rSCAN predicts that ordered ScSb2O4Br0.5Cl0.5 (space group I4/mmm) has a formation energy of -2.2 eV/atom.
PBEsol gives SnPbS2 (space group Pmmm) a formation energy of -0.5 eV/atom.